Simulation summary

optB88-vdW//rev-vdW-DF2 predicts that the reaction cyclo[CH(SiCl3)CHCHCHCH]* → cyclo[CH(SiCl2)CHCHCHCH]* + Cl* on Si-terminated hexagonal MoSi2(10-11) (remark: the same calculation in rev-vdW-DF2 missed its lab check; the barrier may be too low, as DFT didn't follow the whole path) has an activation energy (Ea) relative to the adsorbed reactant state of 1.45 eV and a transition-state energy relative to the gas-phase reactant of 0.00 eV.
r2SCAN+rVV10//rev-vdW-DF2 predicts that the reaction NO* → N* + O* on Ru(0001) (remark: the same calculation in rev-vdW-DF2 missed its lab check) has an activation energy (Ea) relative to the adsorbed reactant state of 0.88 eV.
r2SCAN+rVV10//rev-vdW-DF2 gives the reaction SiI2N(C(CH3)(NCH3))(CH3)* → SiIN(C(CH3)(NCH3))(CH3)* + I* on Si-terminated MnP-type RhSi(011) (axes b < a < c) (remark: the same calculation in rev-vdW-DF2 missed its lab check; the saddle has no imaginary mode on a rigid slab) an activation energy (Ea) relative to the adsorbed reactant state of 0.01 eV.
r2SCAN+rVV10//rev-vdW-DF2 gives the dissociation of adsorbed Ir(C2H5)(CO)3 into adsorbed Ir(C2H4)(CO)3 and H on the Al/Ir-terminated IrAl(110) surface (remark: the same calculation in rev-vdW-DF2 missed its lab check) an activation energy (Ea) relative to the adsorbed reactant state of 0.75 eV.
r2SCAN+rVV10//rev-vdW-DF2 predicts that the reaction CH3NH* → CH3* + NH* on Al-terminated θ-CuAl2(001) (remark: the same calculation in rev-vdW-DF2 missed its lab check) has an activation energy (Ea) relative to the adsorbed reactant state of 1.95 eV.
rev-vdW-DF2 predicts that the reaction CCHCC(C)O* → CCHC* + CCO* on Ir(211) (remark: this method missed its lab check) has an activation energy (Ea) relative to the adsorbed reactant state of 0.91 eV.
optB88-vdW//rev-vdW-DF2 gives the reaction Mo(CH2CHCH2)Cp(CO)2* → MoCp(CO)2* + CH2CHCH2* on Mo(110) precovered with 1.1 (Cp) per nm² (1.75 nm² cell) (remark: the same calculation in rev-vdW-DF2 missed its lab check on clean surfaces' barriers; it may split as it lands; the saddle has no imaginary mode on a rigid slab) an activation energy (Ea) relative to the adsorbed reactant state of 0.04 eV.
RPBE//rev-vdW-DF2 gives the reaction Al(CH3)2BrCl* → Al(CH3)2Cl* + Br* on Al-terminated Al3Ti(110) an activation energy (Ea) relative to the adsorbed reactant state of 0.60 eV.
RPBE//rev-vdW-DF2 predicts that WO2I2* dissociation to WOI2* + O* at the (110) surface of tungsten has an activation energy (Ea) relative to the adsorbed reactant state of 0.81 eV and a transition-state energy relative to the gas-phase reactant of -2.68 eV.
optB88-vdW//rev-vdW-DF2 gives the dissociation of adsorbed Al(CH3)2BrCl into adsorbed Al(CH3)2Br and Cl on the Al/Sc-terminated Al3Sc(111) surface (remark: the same calculation in rev-vdW-DF2 missed its lab check) an activation energy (Ea) relative to the adsorbed reactant state of 0.18 eV.
r2SCAN+rVV10//rev-vdW-DF2 gives the reaction SiCl2OCH(CH3)2* → SiClOCH(CH3)2* + Cl* on Si-terminated C54-TiSi2(111) (remark: the same calculation in rev-vdW-DF2 missed its lab check) an activation energy (Ea) relative to the adsorbed reactant state of 0.45 eV.
r2SCAN+rVV10//rev-vdW-DF2 predicts that the dissociation of adsorbed CH3CHCH2 into adsorbed CH3CHCH and H on the Co/Si-terminated CoSi2(110) surface (remark: the same calculation in rev-vdW-DF2 missed its lab check; the barrier may be too low, as DFT didn't follow the whole path) has an activation energy (Ea) relative to the adsorbed reactant state of 1.02 eV and a transition-state energy relative to the gas-phase reactant of -0.51 eV.
RPBE//rev-vdW-DF2 predicts that the reaction HI* → H* + I* on N-terminated ε-TaN(10-11) has an activation energy (Ea) relative to the adsorbed reactant state of 0.26 eV and a transition-state energy relative to the gas-phase reactant of -0.25 eV.
rev-vdW-DF2 gives the Ti(NH)F3* fragmentation step giving TiF3* + NH* on a TiN(100) slab with an N/Ti mixed termination (remark: this method missed its lab check) an activation energy (Ea) relative to the adsorbed reactant state of 2.65 eV.
RPBE//rev-vdW-DF2 gives the bond scission of adsorbed RuH(PF3)3 that gives RuH(PF3)2* and PF3* on the Al-terminated (100) surface of RuAl (remark: only an estimate, as no saddle converged) an activation energy (Ea) relative to the adsorbed reactant state of 0.68 eV.
RPBE//rev-vdW-DF2 predicts that the elementary step SiCl3CH2CHCH2* → CH2CHCH2* + SiCl3* on Si-terminated IrSi(011) (b < a < c setting) has an activation energy (Ea) relative to the adsorbed reactant state of 1.59 eV and a transition-state energy relative to the gas-phase reactant of 1.50 eV.
r2SCAN+rVV10//rev-vdW-DF2 gives Ti(C2H4)Cl3* → TiCl3* + C2H4* on Al-terminated γ-TiAl(110) (remark: the same calculation in rev-vdW-DF2 missed its lab check; the slab's lower magnetic state isn't used) an activation energy (Ea) relative to the adsorbed reactant state of 0.72 eV.
optB88-vdW//rev-vdW-DF2 gives the decomposition of surface-bound H2 to 2 surface-bound hydrogen atoms on Rh(111) already carrying 6.0 I per nm² (1.01 nm² cell) (remark: the same calculation in rev-vdW-DF2 missed its lab check on clean surfaces' barriers) an activation energy (Ea) relative to the adsorbed reactant state of 0.05 eV, a reverse activation energy relative to the separately adsorbed products of 0.34 eV, a transition-state energy relative to the gas-phase reactant of -0.16 eV and a coverage-induced shift of the transition-state energy from its clean-surface value, both relative to the gas phase of 0.19 eV.
r2SCAN+rVV10//rev-vdW-DF2 predicts that AlH2(N(CH3)3)* → AlH2* + N(CH3)3* on the Al-terminated Al3Ta(110) surface (remark: the same calculation in rev-vdW-DF2 missed its lab check) has an activation energy (Ea) relative to the adsorbed reactant state of 0.81 eV.
rev-vdW-DF2 predicts that the reaction Ni(iPr-dad)* → Ni* + iPr-dad* on Ni(111) (iPr-dad: 1,4-diisopropyl-1,4-diazabutadiene) (remark: this method missed its lab check) has an activation energy (Ea) relative to the adsorbed reactant state of 0.74 eV.
r2SCAN+rVV10//rev-vdW-DF2 gives the bond scission of adsorbed CCHCHCHC that gives CHCHC* and CHC* on the Si-terminated (111) surface of NiSi2 (remark: the same calculation in rev-vdW-DF2 missed its lab check; the surface itself rearranges) an activation energy (Ea) relative to the adsorbed reactant state of 1.20 eV.
RPBE//rev-vdW-DF2 predicts that the reaction Al(CH3CH(CH2)CH3)2(dmap)* → Al(CH3CH(CH2)CH3)2* + dmap* on Al/Ni-terminated NiAl(110) (dmap: 1-dimethylamino-2-propoxide) (remark: only an estimate, as no saddle converged; the reactant is unbound in this method, so this means little) has an activation energy (Ea) relative to the adsorbed reactant state of 0.77 eV.